{"formula": "full-Heusler MnCo2Al", "case": "Cd_Al center, 1 out of 8", "xc": "DFT (r2SCAN)", "DOS within ~0.4 eV of EF [states/eV per atom]": 0.745, "DOS spin polarization near EF [%]": -2.06, "total spin moment ms of the cell [μB]": 37.08, "highest spin magnetic moment among all atomic sites [μB]": 3.091}
{"formula": "tetragonal FeIr3Rh12", "sg": "P4/mmm", "case": "Ag_Rh center (site 1 of 5), Ag doping level: 4.17%", "xc": "DFT (r2SCAN)", "DOS within ~0.4 eV of EF [states/eV per atom]": 1.158, "DOS spin polarization near EF [%]": 1.52, "total spin moment ms of the cell [μB]": 8.687, "highest spin magnetic moment among all atomic sites [μB]": 3.441}
{"formula": "α-TiCr2", "xc": "PBEsol+SOC", "DOS within ~0.4 eV of EF [states/eV per atom]": 0.659}
{"formula": "tetragonal Pd4Ag5", "sg": "I4/mmm", "case": "(001)-oriented surface, 7.9 Å thick film", "xc": "DFT (LDA)", "remark": "doubtful: the k-mesh, or the interpolation on it, may be too coarse", "WF [eV]": 5.0}
{"formula": "Fe4Al3", "case": "film, in (001) orientation,, thickness ≈ 10 Å, indexed as {100} in the underlying cubic cell", "xc": "HISS", "magnetic moment [μ_B/atom]": 1.5}
{"formula": "trigonal Hf2NiCu3Al2", "sg": "P3m1", "xc": "vdW-DF3-opt2", "DOS within ~0.4 eV of EF [states/eV per atom]": 0.443}
{"formula": "triclinic Cd2SnSe3S", "sg": "P1", "xc": "PET-OMAD-S (machine-learned potential)", "enthalpy of formation [eV per atom]": -0.5}
{"formula": "Ruddlesden-Popper Sr3Mn2O7", "case": "neutral V_O center (site 3 of 3), supercell size: 48 atoms", "xc": "BEEF-vdW", "remark": "not the ground state", "total spin moment ms of the cell [μB]": 26, "highest spin magnetic moment among all atomic sites [μB]": 3.082}
{"formula": "orthorhombic Na2FeBr4", "sg": "Cmmm", "case": "Se_Br center (4-fold site), 1 out of 16", "xc": "DFT (LDA)", "total spin moment ms of the cell [μB]": 17, "highest spin magnetic moment among all atomic sites [μB]": 3.640}
{"formula": "hexagonal AsSeCl", "sg": "P63mc", "case": "2D sheet, 1 layer thick", "xc": "r2SCAN+D3(BJ)", "remark": "doubtful", "ionization potential (IP) [eV]": 7.0}
{"formula": "tetragonal Ta4Mo3", "sg": "I4/mmm", "case": "Hf_Ta center (14-fold site), 1 out of 20", "xc": "hybrid DFT (HSE06)", "DOS within ~0.4 eV of EF [states/eV per atom]": 0.789}
{"formula": "La3Au2As4", "case": "film, in (010) orientation,, roughly 8 angstroms thick, using the ordered phase's crystallographic axes", "xc": "DFT (PBEsol)", "WF [eV]": 3.9}
{"formula": "orthorhombic Ir4SiGe", "sg": "Pmn21", "xc": "hybrid DFT (HSE06)", "volume [Å³/atom]": 14}
{"formula": "orthorhombic IrFe6Ru2", "sg": "Immm", "xc": "hybrid DFT (HSE06)", "calculated VBM–CBM gap [eV]": 0.0}
{"formula": "Sc6MnGa5", "sg": "Immm", "case": "(001) surface, 13.9 Å film", "xc": "HISS", "remark": "doubtful: it includes the strain energy of another functional's geometry", "surface energy per unit area [J/m^2]": 1.3}
{"formula": "tetragonal Cs2CuMnCl6", "sg": "I4/mmm", "case": "neutral H_i center, supercell size: 30 atoms", "xc": "r2SCAN+rVV10", "total spin moment ms of the cell [μB]": 13, "highest spin magnetic moment among all atomic sites [μB]": 4.371}